DFT results

AgAu3Pd2 [C2/m], +1% (001) biaxial strain, out-of-plane dimension fixed by GGA-PBEsol (remark: doubtful: two programs disagree under PBEsol) => strain energy Es 3.723 meV/atom
CuPt-ordered InGaSb2 [R3m], -1% uniaxial strain along [11-20] by GGA-PBEsol => strain energy Es 0.595 meV/atom, σ_uniaxial (tensile > 0) -0.629 GPa
ordered MnHg0.5Cd0.5 [Fm-3m], uniaxial strain ∥ [111]: -1.2% by PET-OMat-S (machine-learned potential) => strain energy Es 1.165 meV/atom, σ_uniaxial (tensile > 0) -1.731 GPa
Co3Ni3Pt2 [P-4m2], biaxially strained by -1.6% in the (001) plane by SevenNet-l3i5 (machine-learned potential) => strain energy Es 6.350 meV/atom, mean in-plane stress (negative in compression) -5.487 GPa
In2PAs [P3m1], +3% biaxial strain in the (0001) plane by r²SCAN => strain energy Es 19.00 meV/atom, mean in-plane stress (negative in compression) 3.550 GPa
BaAg2O2 [I41/amd], +1% biaxial strain in the (110) plane by PW91 => strain energy Es 1.230 meV/atom, mean in-plane stress (negative in compression) 1.013 GPa
ScTeCl, sheet, +3.6% uniaxial strain in its plane, at right angles to a shortest lattice vector, other dimensions held by LDA => strain energy Es 1.197 meV/atom, 2D uniaxial stress σ (positive in tension) 0.267 N/m
C3GePb3Sn [Pm], +2% (100) biaxial strain, out-of-plane dimension fixed by GGA-PBEsol (remark: doubtful) => strain energy Es 8.786 meV/atom